Simulation summary

crystal, symmetry, case, theory, remark, surface formation energy [J/m²], experimental value
TiVMnFe, P4mm, "(110) slab, 6.1 Å film", GGA-PBEsol, doubtful, 3.13, -
PtSeTe, P3m1, "(11-20) slab, 5.9 Å film", rev-vdW-DF2, doubtful: it includes the strain energy of another functional's geometry, 0.92, -
CuInAl, F-43m, "(110) slab, 10.8 Å film", LDA, doubtful: it includes the strain energy of another functional's geometry, 1.16, -
W4BO, I-4m2, "(100) slab, 8.7 Å film", PET-OMat-S (machine-learned potential), -, 1.61, -
CoNiCu, Imm2, "(010) slab, 7.2 Å film", EAM (force field), -, 1.82, -
3R-copper indium oxide, -, "(11-20) slab, 5.0 Å film", PET-MAD-S 1.6 (machine-learned potential), -, 1.13, -
InAl2N3, Cmc21, "(110) surface, 9.8 Å film", SevenNet-l3i5 (machine-learned potential), -, 1.68, -
monoclinic cobalt diarsenide, -, "(010) slab, 11.6 Å film", SevenNet-l3i5 (machine-learned potential), -, 0.99, -
Ni3IrGe2Si2, I4mm, "(100) slab, 9.3 Å film", r²SCAN, doubtful: it includes the strain energy of another functional's geometry, 1.08, -
La2Au2SnAs, P-6m2, "(11-20) slab, 4.7 Å film", GGA-PBEsol, doubtful: it includes the strain energy of another functional's geometry, 1.08, -
ordered Ga0.5Al0.5Bi, P3m1, "(11-20) slab, 8.9 Å film", GGA-PBEsol, -, 0.37, -
GaBP2, P-4m2, "(100) surface, 15.8 Å film", r²SCAN+rVV10, doubtful: it includes the strain energy of another functional's geometry, 1.15, -
ScGa2Al3N6, C2/m, "(010) slab, 8.9 Å film", GGA-PBE, -, 2.51, -
bcc tungsten, -, "(110) slab, 13.5 Å film", GGA-PBEsol, -, 3.57, W (Im-3m): mean surface energy 2.9 J/m² (crystal-vapour)
BiSb3SeTe5, Cm, "(010) surface, 4.3 Å film", r²SCAN, doubtful: it includes the strain energy of another functional's geometry, 0.15, -
rutile germanium dioxide, P4_2/mnm, "(001) slab, 4.3 Å film", GGA-PBEsol, -, 2.48, -